Computed values

Compound	Space group	Functional	Remark	B/G	Longitudinal speed of sound [km s⁻¹]	Shear wave velocity [km s⁻¹]	Mean sound speed [km s⁻¹]	ΘD [K]	Glass limit of κ_lat [W m⁻¹ K⁻¹]
Y3Co2Ga4	C2/m, #12	r²SCAN	metallic, and in good metals electrons carry most of the heat	1.61	4.91	2.86	3.18	351	0.82
LiScGeO4	Pnma	r²SCAN	-	1.66	6.89	3.98	4.42	586	1.6
Nb12InSb3	Pmmm, #47	r²SCAN	metallic, and in good metals electrons carry most of the heat	2.75	5.38	2.66	2.99	337	0.85
YRh3	P63/mmc, #194	r²SCAN	metallic, and in good metals electrons carry most of the heat	2.61	5.32	2.68	3.01	347	0.90